| formula | space group | method | remark | E_mix (ref. NaI and KI, both Fm3̄m) [meV per atom] |
|---|---|---|---|---|
| KNa3I4 | Pm-3m | DFT-LDA | doubtful: it includes the strain energy of another functional's geometry | 26.12 |